Simulation summary

Compound, Symmetry, System, Method, Remark, Result
HgHfF₆, R-3, -, GGA-PBEsol, doubtful, a 5.865 Å; c lattice constant 14.89 Å
Li₂TlSbBr₆, R-3, -, GGA-PBEsol, -, calculated E_g (direct) 2.279 eV
Sr₂IrRuFe₂Si₄, C222, -, PET-OMat-S (machine-learned potential), without LO-TO splitting, top zone-centre optical mode 430 cm-1
CdZnSe2, R3m, -1% biaxial strain in the (0001) plane, HSE, -, V/N 25.7 Å3/atom
chalcopyrite ZnSiN₂, -, -, GGA-PBEsol, -, bulk modulus K 211 GPa
LaLu₂In, P4/mmm, -, r²SCAN, -, lowest zone-center optical phonon frequency (negative if imaginary) 68.91 cm-1
Fe₃Ni₃SbAs₂, P-62m, -, PBEsol+SOC, not the ground state, N(E) within ~0.4 eV of E_F 0.908 states/eV per atom; largest on-site spin moment 2.406 μB; largest magnitude of the atomic orbital moment μ_L 0.087 μB
BaTlO₆I, P312, -, HSE, -, bulk modulus K 80 GPa
Au₃In, Pmmn, -, MACE-MPA-0 (machine-learned potential), -, lowest zone-center optical phonon frequency (negative if imaginary) 32.94 cm-1
CaScSe₂, P4/mmm, -, r²SCAN, -, calculated density 4.389 g/cm3; mean nearest-neighbour (NN) spacing 2.843 Å; a 4.021 Å; c lattice constant 5.686 Å; avg. NN distance at the Sc site (6 neighbors) 2.843 Å
Co2In3, P-3m1, -, r²SCAN, -, lowest zone-center optical phonon frequency (negative if imaginary) 93.50 cm-1
YZn₃As₃, P6₃/mmc, lattice parameters set to YZn₃P₃ values, SOGGA11, -, N(E) within ~0.4 eV of E_F 0.084 states/eV per atom
ScAl₄AgSe₈, R3m, -, GGA-PBEsol, -, polycrystalline shear wave velocity 2.220 km/s; Debye temperature Θ_D from the average sound velocity 264.4 K
kesterite Li₂CuPS₄, -, -, PET-OMAD-S+D3(BJ) (machine-learned potential), -, second-order elastic constant C44 29.31 GPa; largest normal-mode wavenumber at the simulation cell's Brillouin-zone center 521.1 cm-1; isotropic Poisson ratio (VRH) 0.351; v_L (polycrystal) 5.203 km/s; polycrystalline shear wave velocity 2.494 km/s; Debye temperature Θ_D from the average sound velocity 322.1 K
BaAgAu₂Ga, I-4m2, -, HSE12, -, calculated bandgap 0.00 eV
NbWGe₂Si₂, C2/m, -, r²SCAN, -, intrinsic resistivity at 300 K 17.0 μΩ cm